Computed values

Crystal, Symmetry, Functional, Result
VZnLiF6, "P321, trigonal", r2SCAN+U, Js 0.24 T
C12H6MnN2O4, "C2/c, monoclinic", r2SCAN+rVV10, electron effective mass m* along a direction tilted 8° from the reciprocal axis a* 2.6 m₀; electron m* at 8° relative to the c axis 6.9 m₀; electron mass parallel to the b-axis 26 m₀
MnRb3F5, "I4/mcm, tetragonal", r2SCAN+U, effective mass of electrons in the (001) plane 0.57 m₀; c-axis electron effective mass 0.55 m₀
Pd3Ca2Si2, "C2/m, monoclinic", r²SCAN, ρλ along the worst axis 189 ×10⁻¹⁶ Ω m²
Zn5Mn, "Amm2, orthorhombic", r²SCAN, mean net atomic charge of Mn from Bader analysis 0.38 e; mean net atomic charge of Zn from Bader analysis -0.08 e
La2Zr2O5Te2, I4/mmm, r2SCAN+rVV10, number of electrons in occupied 5d states per La atom 1.6; occupied La 5d band center relative to the valence band maximum -3.49 eV; number of electrons in occupied 4f states per La atom 0.2; occupied La 4f band center relative to the valence band maximum -2.40 eV; number of electrons in occupied 4d states per Zr atom 1.8; occupied Zr 4d band center relative to the valence band maximum -5.55 eV
Ga2ScCa, "Amm2, orthorhombic", r²SCAN, avg. Bader vol. (Ca) 14.5 Å3; avg. Bader vol. (Sc) 14.6 Å3; avg. Bader vol. (Ga) 31.1 Å3
AlCu4Ca2Si3, "P-4m2, tetragonal", r²SCAN, shear modulus G 55.3 GPa; modulus of elasticity 139 GPa; Poisson's coefficient ν 0.26; theoretical density 4.55 g/cm3; bulk modulus (K) 97.0 GPa; universal anisotropy index A^U 0.28
LaFe4Si4, I4/m, r²SCAN, "plasma energy ħω_p 2.20 eV; square root of the mean-square Fermi velocity 2.04 ×10⁵ m/s; product of resistivity and mean free path 23.2 ×10⁻¹⁶ Ω m²; lowest Drude plasma frequency 1.73 eV; ωp,max 2.40 eV; best-axis ρλ 20.0 ×10⁻¹⁶ Ω m²"
MnNb3O8, Cm, r2SCAN+U, calculated bandgap 0.08 eV
C7H2Ag2O6, "C2/c, monoclinic", r2SCAN+rVV10, heat of formation -0.52 eV atom⁻¹
Mn5NiBr12, "C2/m, monoclinic", r2SCAN+U+rVV10, effective mass of electrons 36.00 m₀